First-principles data

* tetragonal ZnAl2GeAs4 [P-42m]: HSE calculated direct band gap 0.82 eV, bandgap calculated with spin–orbit coupling (SOC) 0.35 eV